Calculations on La3CuAl3Sn2 (P-62m, #189) with DFT-r2SCAN yield an elastic stiffness C11 of 85.0 GPa, an elastic stiffness C12 of 50.2 GPa, an elastic stiffness C13 of 49.7 GPa, an elastic stiffness C33 of 123 GPa and an elastic stiffness C44 of 62.1 GPa.

Calculations on ScNb2Ga4 (I4/mmm, #139) with DFT-r2SCAN yield an elastic stiffness C11 of 211 GPa, an elastic stiffness C12 of 107 GPa, an elastic stiffness C13 of 73.4 GPa, an elastic stiffness C33 of 239 GPa, an elastic stiffness C44 of 68.1 GPa and an elastic stiffness C66 of 129 GPa.

Calculations on thortveitite-type Y2Si2O7 with DFT-r2SCAN yield an elastic stiffness C11 of 311 GPa, an elastic stiffness C12 of 91.7 GPa, an elastic stiffness C13 of 111 GPa, an elastic stiffness C22 of 202 GPa, an elastic stiffness C23 of 123 GPa and an elastic stiffness C33 of 204 GPa.

With r2SCAN+rVV10, we obtain for Cu(O2)F (C222_1, #20) an elastic stiffness C11 of 61.0 GPa, an elastic stiffness C12 of 25.8 GPa, an elastic stiffness C13 of 62.2 GPa, an elastic stiffness C22 of 316 GPa, an elastic stiffness C23 of 68.3 GPa and an elastic stiffness C33 of 135 GPa.

Calculations on NaHf2VF11 (C2/m, #12) with r2SCAN+U yield an elastic stiffness C46 of -7.6 GPa.

With DFT-r2SCAN, we obtain for Sr2B2O5 (P2_1/c, #14) an elastic stiffness C11 of 107 GPa, an elastic stiffness C12 of 66.6 GPa, an elastic stiffness C13 of 62.5 GPa, an elastic stiffness C22 of 165 GPa, an elastic stiffness C23 of 41.0 GPa and an elastic stiffness C33 of 130 GPa.

With r2SCAN+rVV10, we obtain for CdC5ONH5Cl2 (C2/c, #15) (remark: elastically unstable) an elastic stiffness C46 of -1.6 GPa.

Calculations on CaBiO3 (P2_1/c, #14) with DFT-r2SCAN yield an elastic stiffness C44 of 56.3 GPa, an elastic stiffness C55 of 42.0 GPa, an elastic stiffness C66 of 63.3 GPa, an elastic stiffness C15 of -5.2 GPa, an elastic stiffness C25 of -16.2 GPa and an elastic stiffness C35 of 15.4 GPa.

With DFT-r2SCAN, we obtain for MnAgZn (P4/nmm, #129) an elastic stiffness C11 of 144 GPa, an elastic stiffness C12 of 53.3 GPa, an elastic stiffness C13 of 90.3 GPa, an elastic stiffness C33 of 95.8 GPa, an elastic stiffness C44 of 66.2 GPa and an elastic stiffness C66 of 37.0 GPa.

With DFT-r2SCAN, we obtain for MgScHf2N4 (Imma, #74) an elastic stiffness C44 of 185 GPa, an elastic stiffness C55 of 180 GPa and an elastic stiffness C66 of 156 GPa.

With DFT-r2SCAN, we obtain for WPd4Au (Pmmm, #47) an elastic stiffness C44 of 96.7 GPa, an elastic stiffness C55 of 44.3 GPa and an elastic stiffness C66 of 103 GPa.

Calculations on Ta6W5Rh (Immm, #71) with DFT-r2SCAN yield an elastic stiffness C44 of 94.1 GPa, an elastic stiffness C55 of 127 GPa and an elastic stiffness C66 of 95.3 GPa.